First-principles data

When NaLaO2 (I41/amd) is calculated with r2SCAN, the density is 4.91 g cm⁻³, the energy above the convex hull of competing phases is -68 meV/atom and the E_coh per atom is 5.56 eV/atom.
When Mg₂Ir₅B₂As (P4/mbm) is calculated with r2SCAN, the net magnetic moment μ is 0.0 μB/atom.